DFT results

* surface reaction CH₃CH₂OH_ads → CH₃CHOH_ads + H_ads on Rh(111) with 3.0 × 10¹⁴ cm⁻² of preadsorbed PF₃, lateral cell area: 1.01 nm²: r²SCAN+rVV10//rev-vdW-DF2 (remark: not checked against measurements; the slab's lower magnetic state isn't used) surface reaction energy ΔE, each adsorbate in its own cell -0.25 eV